Simulation summary

Al2YLaO6 (R32, no. 155) (-3% biaxial strain in the (10-10) plane, other dimensions held) was studied in GGA-PBEsol, where its mean nearest-neighbor separation equals 1.947 angstrom.